Calculated properties

Task: estimate the r2SCAN meta-GGA result for Al-substituting Si at the [001] symmetric tilt Σ5 (310) grain boundary in CsCl-type RuAl (replacing aluminum 0.9 Å from the grain-boundary plane, one solute atom for every 0.84 nm²) (remark: not checked against measurements).
Answer: solute segregation energy, referenced to a substitutional site in bulk RuAl (negative values favour segregation) 0.04 eV

Task: estimate the r2SCAN meta-GGA result for S substituting for Ru at the metastable form of the coincidence interface of RuAl(110) with O-terminated α-quartz SiO2(0001) (solute at the most compressed of the Ru sites, 1.26 nm² of interface per solute, matching 10:6 surface unit cells, rotated 0°, SiO₂ at 1.1% and -1% strain) (remark: not checked against measurements; an idealized interface, with no sites tried inside the SiO2; the partner has distorted; the clean interface may be only metastable; a lower, rearranged form isn't counted; the host has moments that may be an artifact; the interface was relaxed in a higher electronic state; the solute relaxes over 1 Å off that site).
Answer: solute segregation energy, referenced to a substitutional site in bulk RuAl (negative values favour segregation) -1.62 eV